Computed values

According to DFT-r2SCAN, B2 AlNi (110) (space group Pm-3m) has an Ead of O using r²SCAN of -0.683 eV.